PBEsol gives the (001) surface of TiNb2Ge6 (C222) (13.5 Å film) a density of states within about 0.2 eV of the Fermi energy of 0.713 states/eV per atom.
HSE06 gives tetragonal Ba2Mg2P2O (I4/mmm) a unit-cell edge length a of 4.325 angstrom, a lattice parameter c of 16.69 angstrom, a volumetric mass density of 4.270 g/cm^3, an average nearest-neighbour interatomic distance of 2.512 angstrom and an average distance from P to its 8 nearest neighbors of 3.010 angstrom.
r2SCAN predicts that a (010)-oriented monoclinic Zr2NiS4 surface (Cm) (5.5-Å-thick slab) has an ionization potential (IP) of 4.67 eV.
PET-OMat-S (machine-learned potential) predicts that an Ag atom occupying a Ni lattice site (Ag_Ni) (next to 6 Al and 7 Ni) in orthorhombic Ni5Al3 (Cmmm) (substitution level 1/20) has a substitutional energy of 1.49 eV.
r2SCAN+SOC predicts that the (10-10) surface of ZrNiAuAl (P-3m1) (7.4 Å film) (remark: doubtful: it includes the strain energy of another functional's geometry) has an E_surf of 2.16 J m⁻².
PET-OMAD-S (machine-learned potential) gives monoclinic YSc5C2 (C2/m) a volume per atom of 19.7 Å^3/atom.
LDA gives cubic KAg3ZrSe4 (P-43m) a direction-averaged hole mass mh (harmonic mean) of 0.641 m_0.
HSE03 predicts that a neutral P-site vacancy (V_P) (4-fold site) in tetragonal Y2MnNi4P3 (P-4m2) (40 atoms per supercell) has a total spin moment per cell of 17.14 Bohr magnetons and a maximum spin magnetic moment on a single atom of 4.063 Bohr magnetons.